Simulation summary

r²SCAN+rVV10 predicts that o-ZrO2 (Pca2₁, polar) with 3.12% of O sites vacant and uncompensated (sharing the in-plane lattice of the polar phase's (001) film at 0% biaxial strain, in the orientation where its own energy is lowest, Zr32O62 computational cell) has a mean Bader charge of Zr of 2.61 e and a mean Bader charge of O of -1.35 e.
r²SCAN+rVV10 gives antipolar orthorhombic (Pbca) ZrO2 with Se on 6.25% of the anion sites (stress-free, Zr32O60Se4 cell) a mean Bader charge of Zr of 2.64 e, a mean Bader charge of O of -1.34 e and a mean Bader charge of Se of -1.02 e.
r²SCAN+rVV10 gives ZrO2 with the antipolar Pbca structure (ε_xx = ε_yy = 0% referred to the polar phase's (011) plane, this phase's own lowest-energy orientation) a mean Bader charge of Zr of 2.69 e and a mean Bader charge of O of -1.35 e.
r²SCAN+rVV10 predicts that antipolar orthorhombic Pbca ZrO2 with 1.56% uncompensated O vacancies on the O sites (sharing the in-plane lattice of the polar phase's (001) film at +2% biaxial strain, in the orientation where its own energy is lowest, Zr32O63 computational cell) has a mean Bader charge of Zr of 2.65 e and a mean Bader charge of O of -1.35 e.